Calculated properties

Formula; Space group; Theory; Softest optical mode frequency at q = 0 (negative if unstable) [1/cm]
D022 tantalum trialuminide; -; r2SCAN; 164.3
Co4Ga3Ni; P4/mmm; PET-OMat-S (machine-learned potential); 95.36
HfO6Pd2; P-31m; PBEsol; 163.0
MnPd8; I4/mmm; PBEsol; 122.3
Ba3GaIn2Mg3; P-62m; PBEsol; 55.18
Sb4AlP5; I-4m2; PET-OMat-S (machine-learned potential); -61.12
WTlCl6; F-43m; PET-MAD-S 1.6 (machine-learned potential); 16.53
Co5Pd; P-3m1; PET-OMat-S (machine-learned potential); 66.25